Relaxed structures from a DFT study of Al on Si's site next to interstitial C in SiC (P63mc); 4H polytype, on the Si site with 4 C at 1.89 to 1.90 Å and the C site with 4 Si at 1.89 Å

They can include metastable forms, forms that only their symmetry keeps from distorting, and reference structures, such as a clean host or a free molecule. Many lattices were held, and may come from another functional. Learned potentials proposed many of the starting structures, and made any amorphous part.

A supercell with the defect (1 Al, 81 C and 79 Si atoms, charge +1), relaxed in r2SCAN:
161
Lattice="-6.1558 10.6622 0 7.6948 -2.6655 -10.0772 -12.3116 -5.3311 0" pbc="T T T"
Si 1.546 -2.663 -10.075
Si 4.617 -2.664 -10.073
Si -6.167 -0.007 -10.074
Si 3.08 0 -10.073
Si 1.532 2.66 -10.052
Si -0.008 5.328 -10.053
Si -3.103 -0.025 -10.038
Si 0.026 -0.017 -10.039
Si -4.65 2.655 -10.038
Si -1.545 2.661 -10.037
Si -3.079 5.36 -10.04
C -6.161 -5.328 -8.201
C -3.071 -5.325 -8.193
C -7.697 -2.665 -8.189
C -4.633 -2.656 -8.215
C 1.544 -2.663 -8.187
C 4.619 -2.662 -8.183
C -1.524 -2.65 -8.214
C -9.237 -0.001 -8.193
C -6.161 -0.002 -8.184
C -3.09 -0.005 -8.168
C 0.013 0.001 -8.169
C 3.081 0.001 -8.183
C -7.696 2.648 -8.215
C -10.774 2.661 -8.2
C -4.628 2.659 -8.168
C -1.551 2.659 -8.162
C 1.546 2.663 -8.169
C -6.136 5.337 -8.214
C -3.071 5.343 -8.17
C 0.001 5.339 -8.169
Si -4.635 -6.229 -7.603
Si -6.16 -3.553 -7.569
Si 0.005 -3.55 -7.567
Si -3.079 -3.505 -7.636
Si -7.701 -0.89 -7.558
Si -1.534 -0.876 -7.559
Si 4.617 -0.887 -7.557
Si -9.237 1.774 -7.57
Si -7.655 4.419 -7.635
Si -4.606 4.443 -7.558
Si 1.54 4.444 -7.552
Si -0.001 7.112 -7.551
Si -4.628 -0.89 -7.55
Si 1.547 -0.889 -7.546
Si -6.164 1.77 -7.55
Si -3.086 1.774 -7.538
Si 0.003 1.781 -7.544
Si 3.08 1.776 -7.549
Si -1.535 4.444 -7.545
Si -3.075 7.116 -7.546
C -3.071 -3.476 -5.761
C -7.627 4.413 -5.758
C -7.683 -6.214 -5.659
C -9.23 -3.554 -5.656
C -6.154 -3.551 -5.669
C -10.768 -0.883 -5.659
C -7.695 -0.888 -5.662
C -4.621 -0.89 -5.654
C -1.532 -0.865 -5.679
C 1.544 -0.887 -5.657
C -12.303 1.789 -5.655
C -9.231 1.779 -5.669
C -6.161 1.778 -5.654
C -3.081 1.777 -5.651
C 0.004 1.786 -5.656
C -4.594 4.439 -5.678
C -1.531 4.446 -5.657
C -10.76 4.452 -5.695
C -6.155 7.109 -5.671
C -3.072 7.114 -5.655
Si -9.166 5.374 -5.459
Si -4.621 -2.666 -5.052
Si -1.523 -2.628 -5.058
Si -7.699 2.664 -5.051
Si -6.117 5.327 -5.057
Si -9.231 -5.329 -5.038
Si -6.148 -5.319 -5.048
Si -10.769 -2.66 -5.037
Si -7.696 -2.663 -5.04
Si -12.305 0.003 -5.039
Si -9.231 0 -5.04
Si -6.157 0.001 -5.039
Si -3.076 0.002 -5.034
Si 0.006 0.013 -5.04
Si -13.846 2.671 -5.035
Si -10.759 2.668 -5.046
Si -4.614 2.667 -5.034
Si -1.538 2.668 -5.035
Si -3.065 5.332 -5.04
Si -4.614 7.998 -5.037
C -8.868 5.547 -3.684
C -9.249 -5.335 -3.15
C -10.769 -2.659 -3.15
C -1.54 -2.549 -3.198
C -12.315 -0.011 -3.152
C -6.151 0.002 -3.153
C 0.007 0.024 -3.153
C -6.057 5.272 -3.196
C -3.053 5.326 -3.154
C -4.622 7.992 -3.151
C -7.694 -2.666 -3.149
C -4.614 -2.681 -3.146
C -9.23 0.002 -3.149
C -3.089 0.005 -3.147
C -10.798 2.635 -3.144
C -13.854 2.664 -3.148
C -7.705 2.675 -3.144
C -4.616 2.654 -3.146
C -1.542 2.662 -3.149
C -12.35 5.322 -3.146
C -9.576 5.128 -2.737
Si -10.777 -4.432 -2.522
Si -7.736 -4.442 -2.518
Si -12.316 -1.786 -2.523
Si -9.234 -1.776 -2.523
Si -6.161 -1.763 -2.52
Si -3.069 -1.763 -2.513
Si -10.788 0.85 -2.517
Si -13.847 0.884 -2.521
Si -7.683 0.876 -2.519
Si -4.611 0.891 -2.516
Si -1.543 0.889 -2.521
Si -15.398 3.546 -2.521
Si -12.333 3.541 -2.5
Si -6.138 3.554 -2.511
Si -3.077 3.551 -2.521
Si -4.586 6.203 -2.53
Si -6.153 8.919 -2.532
Si -9.265 3.32 -2.37
Si -10.989 6.305 -2.373
Al -7.465 6.352 -2.447
C -10.778 -4.445 -0.628
C -12.315 -1.781 -0.629
C -9.232 -1.777 -0.63
C -6.151 -1.772 -0.628
C -13.859 0.889 -0.631
C -10.779 0.88 -0.625
C -7.686 0.888 -0.627
C -4.615 0.889 -0.621
C -1.542 0.886 -0.627
C -15.395 3.545 -0.631
C -12.314 3.552 -0.61
C -6.157 3.552 -0.615
C -3.08 3.554 -0.626
C -13.861 6.216 -0.626
C -4.626 6.212 -0.628
C -9.235 8.884 -0.616
C -6.164 8.878 -0.631
C -9.236 3.506 -0.535
C -10.814 6.24 -0.537
C -7.714 6.208 -0.529
Si -10.774 -2.667 -0.016
Si -7.69 -2.662 -0.015
Si -12.328 -0.003 -0.017
Si -9.226 0.002 -0.015
Si -0.007 -0.008 -0.011
Si -1.545 2.663 -0.011
Si -15.401 5.317 -0.017
Si -3.086 5.328 -0.002
Si -4.625 7.989 -0.007
